| formula | symmetry | system | lab value | functional | remark | result |
|---|---|---|---|---|---|---|
| Pb2TiSe2S2 | Fmm2 | - | - | r²SCAN | - | calculated density 5.315 g/cm³; mean distance to the closest neighbouring atom 2.485 Å; cell length a 8.850 Å; lattice constant b 11.32 Å; length of lattice vector c 8.537 Å; avg. NN distance at the Pb site (4 neighbors) 2.943 Å |
| RbTl2NbSe4 | I-42m | at 3 GPa | - | r²SCAN | without LO-TO splitting | highest optical phonon frequency at Γ 319 cm-1 |
| C₂GeSbTi₄ | P6̄m2 | - | - | PET-OMAD-S (machine-learned potential) | - | single-crystal elastic constant C44 109.7 GPa; νH 0.244; polycrystalline longitudinal elastic wave velocity vl 6.607 km/s; polycrystalline transverse sound velocity 3.844 km/s; Debye temperature from elastic constants 530.0 K |
| Sr2ScAuO6 | Fm-3m | - | - | LDA | doubtful | electron band mass 0.52 m₀ |
| Ir₂PtRh₃Ti₂ | Fmmm | - | - | HSE06 | - | E_form -0.88 eV per atom |
| PbTa2O6 | C2/m | - | - | PBEsol | - | cell volume per atom 14.8 Å³ per atom |
| Pb4CdS3Se2 | I4mm | +2.25% biaxial strain in the (110) plane, other dimensions held | - | r²SCAN | - | strain energy Es 9.462 meV/atom; average in-plane stress (tensile positive) 2.250 GPa |
| HfSeTe | P3m1 | +3.6% uniaxial strain along [11-20] | - | rVV10 | - | average DOS within approximately ±0.2 eV of the Fermi level 0.225 states/eV per atom; strain energy Es 7.927 meV/atom; uniaxial stress (tension positive) 2.574 GPa |
| AlTa₂ | P6₃/mmc | - | - | HSE06 | - | lowest zone-center optical phonon frequency (negative if imaginary) 54.83 cm-1 |
| Mg₅N₂Sb₂Sr | I4/mmm | - | - | HSE06 | - | electron band mass 0.13 m₀ |
| BaHIS | P6₃mc | - | - | PBEsol | - | cell volume per atom 32.3 Å³ per atom |
| CN₃Ta₄ | P2/m | - | - | PBEsol | - | E_form -1.11 eV per atom |
| GaHfLiPd | F4̄3m | in the LiTiPdGa lattice | - | HSE06 | - | calculated energy band gap 1.35 eV |
| O₉YZr₄ | P1 | at 5 gigapascals | - | PET-OMat-S (machine-learned potential) | without LO-TO splitting | highest optical phonon frequency at Γ 611 cm-1 |
| Cl₆CsMgRh | P312 | - | - | evGW0@PBEsol | - | calculated energy band gap 4.45 eV |
| CdHfScZn | P4mm | - | - | r2SCAN+rVV10 | - | E_form -0.23 eV per atom |
| Ru3Pt2Ni | P4/mmm | +1.5% biaxial strain in the (100) plane, other dimensions held | - | mBEEF | - | calculated energy band gap 0.00 eV |
| Ti5MoN6 | P-3m1 | - | - | SevenNet-l3i5 (machine-learned potential) | - | single-crystal elastic constant C44 103.3 GPa; νH 0.349; polycrystalline longitudinal elastic wave velocity vl 8.307 km/s; polycrystalline transverse sound velocity 3.998 km/s; Debye temperature from elastic constants 626.5 K |
| C₃MoNb₂Ta₃ | P3m1 | - | - | r²SCAN | - | E_form -0.60 eV per atom |
| EuIO₄Y₂ | P4/mmm | - | - | r²SCAN | - | E_form -3.27 eV per atom |
| KNaTeBr6 | P312 | -0.5% uniaxial strain along [11-20] | - | PBEsol | - | direction-averaged optical dielectric constant 3.541; directionally averaged long-wavelength refractive index 1.882 |
| silver indium telluride | I4̄2m | +1% (110) biaxial strain | unstrained AgInTe2 (I-42d): smallest direct gap = 1.12 eV (300 K, absorption) | WC | - | calculated Eg (direct) 0.954 eV |
| TaSi | Pnma | -1% uniaxial strain along [001] | - | SevenNet-0 (machine-learned potential) | - | strain energy Es 0.859 meV/atom; uniaxial stress (tension positive) -1.831 GPa |
| Al₃MgSr₂ | Cm | - | - | r²SCAN | - | calculated density 2.888 g/cm³; mean distance to the closest neighbouring atom 2.966 Å; cell length a 11.50 Å; lattice constant b 4.834 Å; length of lattice vector c 8.002 Å; β angle of the conventional unit cell 133.5 ° |
| Cl₆NaRbTe | P312 | - | - | rSCAN | doubtful: it includes the strain energy of another functional's geometry | E_form -1.39 eV per atom |
| Ag₂Ca | Imma | +3% (010) biaxial strain | - | optB86b-vdW | - | calculated energy band gap 0.00 eV |
| AlGa₂PSb₂ | P3m1 | under uniaxial strain of +1.5% in the [11̄00] direction | - | LDA | - | average DOS within approximately ±0.2 eV of the Fermi level 0.049 states/eV per atom |
| HgSe₂Sn | P4/mmm | - | - | rVV10 | - | single-crystal elastic constant C13 30.53 GPa; single-crystal elastic constant C33 98.21 GPa; single-crystal elastic constant C44 14.74 GPa; νH 0.326; polycrystalline longitudinal elastic wave velocity vl 3.276 km/s; polycrystalline transverse sound velocity 1.665 km/s |
| AlCl₆Ru | R3̄m | under uniaxial strain of +2% in the [0001] direction | - | rVV10 | not the ground state | net spin moment 0.00 Bohr magnetons per atom |
| Au₃NbW₂ | P4/mmm | - | - | PET-OMat-S (machine-learned potential) | - | lowest zone-center optical phonon frequency (negative if imaginary) 57.09 cm-1 |
| zinc silicon phosphide | Pna2₁ | - | - | PBEsol | - | cell volume per atom 18.7 Å³ per atom |
| HfNNb₂ | P4/nmm | +2% (001) biaxial strain | - | PET-MAD-S 1.6 (machine-learned potential) | without LO-TO splitting | highest optical phonon frequency at Γ 568 cm-1 |